First-principles data

DFT-r2SCAN run on Au5Sn in R32, -0.75% uniaxial strain along [0001] finished: mean transverse strain = 0.301 %
DFT-r2SCAN run on Mo1 N1 Zr1 in P4/nmm, ε_[110] = -1%, uniaxial finished: mean transverse strain = 0.238 %
DFT-r2SCAN run on Al3 As1 N1 P1 in P3m1, ε_[1-100] = +2%, uniaxial finished: mean transverse strain = -0.627 %
DFT-r2SCAN run on D019 WCo3 in P6_3/mmc, ε_[0001] = -3%, uniaxial finished: mean transverse strain = 0.588 %